Calculated properties

RPBE on r2SCAN geometries run on bare (100) face of Si with tilted dimers in p(2×2) periodicity, one impact of a neutral 50 eV Ar atom, incident along the normal, aimed at a point 0.1 Å from the middle of the widest gap between the top atoms, on a line that passes 2.00 Å from Si 1.4 Å below the top and 0.10 Å from Si 2.7 Å below the top, slab at 0 K, at the moment of the greatest force on the projectile (remark: not checked against measurements; one trajectory, not a mean) finished: potential energy U, with U = 0 for the slab at rest and the projectile infinitely far away = 24.68 eV
RPBE on r2SCAN geometries run on pristine platinum (111) surface, one impact of a neutral 14.3 eV Xe atom, incidence angle 45° from the surface normal, impact parameters 1.17 and 1.94 Å to two top-layer Pt atoms, slab at 0 K, at peak force on the projectile (remark: not checked against measurements; one trajectory, not a mean) finished: potential energy U, with U = 0 for the slab at rest and the projectile infinitely far away = 6.87 eV
r2SCAN+rVV10 on r2SCAN geometries run on bare W(110), one impact of a neutral 25 eV Ar atom, incident along the normal, aimed at a point 0.1 Å from the middle of the widest gap between the top atoms, on a line that passes 1.57 Å from W at the top and 1.73 Å from W at the top, slab at 0 K, at the moment of the greatest force on the projectile (remark: not checked against measurements; one trajectory, not a mean) finished: potential energy U, with U = 0 for the slab at rest and the projectile infinitely far away = 15.08 eV